| Compound | Symmetry | Case | Method | Remark | Result |
|---|---|---|---|---|---|
| bare InP(110) | - | surface In atom (bonded to 3 P, and to F of the adsorbate; 0.3 Å below the adsorbate-free surface's top heavy atom) beside reacted F2 (split into F (on P) and F (on In)), coverage 0.68 per nm² | PBEsol ΔSCF on r2SCAN+rVV10 geometries | its lab check passed, but had no case like this; other products may be lower | In 3d5/2 relative binding energy (substrate line set to zero) -0.19 eV |
| wurtzite AlN with Hf on 6.25% of the cation sites and compensating vacancies on 2.08% of the cation sites | - | (0001) film at -2% biaxial strain, one quasi-random Al44Hf3N48 cell, single domain | DFT (r2SCAN) | not checked against measurements | elastic modulus C11 402 GPa; elastic modulus C12 165 GPa; elastic modulus C13 112 GPa; elastic modulus C33 385 GPa; elastic modulus C44 102 GPa |
| Zn-Si co-doped wurtzite Al<sub>0.75</sub>Sc<sub>0.25</sub>N with 4.17% Zn and 4.17% Si on the cation sites | - | zero stress, one Al<sub>32</sub>Sc<sub>12</sub>Si<sub>2</sub>Zn<sub>2</sub>N<sub>48</sub> special quasirandom structure (SQS) | r2SCAN+rVV10 | not checked against measurements | a-axis length 3.217 Å; c 5.005 Å |
| monoclinic IGZO (InGaZnO<sub>4</sub>) | P2/m, monoclinic | vacancy–N defect pair (V<sub>In</sub>–N<sub>O</sub>), Ga and Zn ordered in rows, charge +2, C1 symmetry, local vibrational mode: the highest of 3 | PBEsol at r2SCAN's lattice | its lab check passed, but had no case like this | harmonic wavenumber ν̃ 1247 cm-1 |
| monoclinic ordered Hf<sub>0.5</sub>Zr<sub>0.5</sub>O<sub>2</sub> | Pc, monoclinic | Cu on the Hf site, ordered alloy, lowest-energy configuration for each charge state | DD-r2SCAN | not checked against measurements | charge-state -1 relaxation volume, Fermi level pinned to the valence band edge -1.5 Å³; relaxation volume for q = -1, E<sub>F</sub> at the CBM -3.7 Å³ |
| In-Zn-O in the amorphous phase (In:Zn at. ratio 1:1) | - | Zn atom (bonded to 5 O at 1.98 to 2.32 Å), quenched sample no. 1, free of defects | HSE06 on r2SCAN geometries | such values missed their lab check; a learned potential made the glass | nuclear quadrupole coupling constant C_Q of ⁶⁷Zn 34.7 MHz |
| bilayer of MoSSe (Se-Mo-S from the bottom) on WSe2 midway between AbA BcB and AbA CaC stacking | - | sites labeled bottom to top, uppercase for anions and lowercase for cations, strained to the same lattice parameter | HSE06-D3(BJ) on r2SCAN+rVV10 geometries | not checked against measurements; sensitive to the layer spacing, which this method didn't relax | E − E(AbA BcB) 27.40 meV per unit cell |
| pair of neutral Cs and Re atoms in vacuum | - | lowest electronic state found, classical scattering, repulsive part of the potential, vs. center-of-mass energy | scalar-relativistic CCSD(T) | not checked against measurements; less sure, as one determinant describes the pair poorly | diffusion cross section at 100 eV 5.90 Å²; diffusion cross section at 300 eV 3.84 Å²; diffusion cross section at 1000 eV 2.21 Å²; diffusion cross section at 3000 eV 1.24 Å² |